At the r2SCAN (on a learned potential's structures, which DFT didn't relax again where its forces were small, with any size correction from that potential's own relaxations) level, rhombohedral Sc4Zr3O12 in R3, no. 146 (ion: Cu, by: interstitial, directions: 1) shows a diffusion barrier of interstitial copper along the most favourable path of 1.35 eV.
According to r2SCAN (on a learned potential's structures, which DFT didn't relax again where its forces were small, with any size correction from that potential's own relaxations), rhombohedral GaAl3O6 in R3, no. 146 (ion: Cu, by: interstitial, directions: 1) has a diffusion barrier of interstitial copper along the most favourable path of 1.25 eV.
At the r2SCAN (on a learned potential's structures, which DFT didn't relax again where its forces were small, with any size correction from that potential's own relaxations) level, cubic Tb2Ni2O7 in Fd-3m, no. 227 (ion: Cu, by: interstitial, directions: 1) shows a diffusion barrier of interstitial copper along the most favourable path of 2.75 eV.
According to r2SCAN+U+rVV10 (on a learned potential's structures, which DFT didn't relax again where its forces were small, with any size correction from that potential's own relaxations), tetragonal Lu2V2Si3O12 in I41/acd, no. 142 (ion: Cu, by: interstitial, directions: 1) has a diffusion barrier of interstitial copper along the most favourable path of 4.01 eV.
At the r2SCAN+U (on a learned potential's structures, which DFT didn't relax again where its forces were small, with any size correction from that potential's own relaxations) level, AlMoO3 in R-3 (ion: Cu, by: interstitial, directions: 1) shows a diffusion barrier of interstitial copper along the most favourable path of 2.83 eV.
At the r2SCAN (on a learned potential's structures, which DFT didn't relax again where its forces were small, with any size correction from that potential's own relaxations) level, orthorhombic GdAlO3 (ion: Cu, by: interstitial, directions: 1) shows a diffusion barrier of interstitial copper along the most favourable path of 0.66 eV.
According to r2SCAN (on a learned potential's structures, which DFT didn't relax again where its forces were small, with any size correction from that potential's own relaxations), β-Ge3N4 in P63/m, no. 176 has a diffusion barrier of interstitial copper along the most favourable path of 0.26 eV.
According to r2SCAN (on a learned potential's structures, which DFT didn't relax again where its forces were small, with any size correction from that potential's own relaxations), cubic Mg2Ti3O8 in P4332, no. 212 (ion: Cu, by: interstitial, directions: 1) has a diffusion barrier of interstitial copper along the most favourable path of 2.37 eV.
At the r2SCAN (on a learned potential's structures, which DFT didn't relax again where its forces were small, with any size correction from that potential's own relaxations) level, rhombohedral Mg3MoO6 in R3, no. 146 (ion: Cu, by: interstitial, directions: 1) shows a diffusion barrier of interstitial copper along the most favourable path of 0.51 eV.
At the r2SCAN (on a learned potential's structures, which DFT didn't relax again where its forces were small, with any size correction from that potential's own relaxations) level, monoclinic Ba3Si2O7 in P21/c, no. 14 (ion: Cu, by: interstitial, directions: 1) shows a diffusion barrier of interstitial copper along the most favourable path of 1.18 eV.
According to r2SCAN (on a learned potential's structures, which DFT didn't relax again where its forces were small, with any size correction from that potential's own relaxations), orthorhombic Sr3Hf2O7 in Cmc21, no. 36 (remark: here with no correction for the supercell's size) has a diffusion barrier of interstitial copper along the most favourable path of 0.43 eV.
According to r2SCAN+U (on a learned potential's structures, which DFT didn't relax again where its forces were small, with any size correction from that potential's own relaxations), Mg3Mn3V4O16 in R32 (ion: Cu, by: interstitial, directions: 1) has a diffusion barrier of interstitial copper along the most favourable path of 2.20 eV.
At the r2SCAN (on a learned potential's structures, which DFT didn't relax again where its forces were small, with any size correction from that potential's own relaxations) level, rhombohedral Ba3W2O9 in R-3c, no. 167 (ion: Cu, by: interstitial, directions: 1) shows a diffusion barrier of interstitial copper along the most favourable path of 0.73 eV.
According to r2SCAN (on a learned potential's structures, which DFT didn't relax again where its forces were small, with any size correction from that potential's own relaxations), orthorhombic Ca2Al2O5 in Ima2, no. 46 (ion: Cu, by: interstitial, directions: 1) has a diffusion barrier of interstitial copper along the most favourable path of 0.44 eV.
According to r2SCAN (on a learned potential's structures, which DFT didn't relax again where its forces were small, with any size correction from that potential's own relaxations), cubic Mg3TeO6 in Ia-3, no. 206 (ion: Cu, by: interstitial, directions: 1) has a diffusion barrier of interstitial copper along the most favourable path of 0.92 eV.
At the r2SCAN (on a learned potential's structures, which DFT didn't relax again where its forces were small, with any size correction from that potential's own relaxations) level, SrVTeO6 in P312 shows a diffusion barrier of interstitial copper along the most favourable path of 0.39 eV.